Computed values

Compound, Space group, Theory, Result
AgAlO2, P2/m, r²SCAN, density 4.73 g/cm³; cohesive energy 4.99 eV/atom
rhodium orthovanadate (RhVO₄), Pnc2, SCAN, density 6.04 g/cm³